Task: estimate the PBE0-D3(BJ) result for the gas-phase reaction [MgBr2]2 → 2 MgBr2 (remark: not checked against measurements).
Answer: dissociation enthalpy at 298 K 161.5 kJ/mol and reaction entropy at 298 K and 1 bar 142 J/(mol K)

Q: What does PBE0-D3(BJ) give for the gas-phase reaction [LiCl]2 → 2 LiCl?
A: The dissociation enthalpy at 298 K is 213.5 kJ/mol and the reaction entropy at 298 K and 1 bar is 134 J/(mol K).

Task: estimate the ωB97M-V//PBE0-D3(BJ) result for the gas-phase reaction [In(OtBu)]2 → 2 In(OtBu) (remark: not checked against measurements).
Answer: dissociation enthalpy at 298 K 151.7 kJ/mol, Gibbs energy of reaction at 298 K and 1 bar 91 kJ/mol, Gibbs energy of reaction at 500 K and 1 bar 49 kJ/mol and Gibbs energy of reaction at 700 K and 1 bar 7 kJ/mol

Q: What does PBE0-D3(BJ) give for the gas-phase reaction [AlF3]2 → 2 AlF3?
A: The dissociation enthalpy at 298 K is 199.1 kJ/mol and the reaction entropy at 298 K and 1 bar is 167 J/(mol K).

Q: What does ωB97M-V//PBE0-D3(BJ) give for the gas-phase reaction [Ta(NH2)5]2 → 2 Ta(NH2)5 (remark: not checked against measurements)?
A: The dissociation enthalpy at 298 K is 135.4 kJ/mol, the Gibbs energy of reaction at 298 K and 1 bar is 68 kJ/mol, the Gibbs energy of reaction at 500 K and 1 bar is 21 kJ/mol and the Gibbs energy of reaction at 700 K and 1 bar is -25 kJ/mol.

Task: estimate the ωB97M(2)//PBE0-D3(BJ) result for the gas-phase reaction [ZnFCl]2 → 2 ZnFCl (remark: not checked against measurements).
Answer: dissociation enthalpy at 298 K 132.1 kJ/mol

Task: estimate the ωB97M(2)//PBE0-D3(BJ) result for the gas-phase reaction [Zn(tBu)2]2 → 2 Zn(tBu)2 (remark: not checked against measurements; the dimer is a loose pair).
Answer: dissociation enthalpy at 298 K 35.9 kJ/mol

Q: What does ωB97M-V//PBE0-D3(BJ) give for the gas-phase reaction [MoI4]2 → 2 MoI4 (remark: not checked against measurements; a ground state's spin is unsure)?
A: The dissociation enthalpy at 298 K is 50.6 kJ/mol, the Gibbs energy of reaction at 298 K and 1 bar is -1 kJ/mol, the Gibbs energy of reaction at 500 K and 1 bar is -39 kJ/mol and the Gibbs energy of reaction at 700 K and 1 bar is -77 kJ/mol.

Q: What does CCSD(T)//PBE0-D3(BJ) give for the gas-phase reaction [SnCl4]2 → 2 SnCl4 (remark: the dimer is a loose pair)?
A: The dissociation enthalpy at 298 K is 12.5 kJ/mol.

Q: What does ωB97M(2)//PBE0-D3(BJ) give for the gas-phase reaction [BMe2(SMe)]2 → 2 BMe2(SMe) (remark: not checked against measurements)?
A: The dissociation enthalpy at 298 K is 36.7 kJ/mol.

Q: What does r2SCAN-D4//PBE0-D3(BJ) give for the gas-phase reaction [Ga(NEt2)3]2 → 2 Ga(NEt2)3 (remark: not checked against measurements)?
A: The dissociation enthalpy at 298 K is 140.1 kJ/mol.

Task: estimate the CCSD(T)//PBE0-D3(BJ) result for the gas-phase reaction [Sc(NH2)3]2 → 2 Sc(NH2)3 (remark: not checked against measurements).
Answer: dissociation enthalpy at 298 K 275.3 kJ/mol